Simulation summary

| Compound | Method | Energy per atom referenced to the P21/c structure [meV/atom] |
|---|---|---|
| anatase HfO₂ | PBE | -4.99 |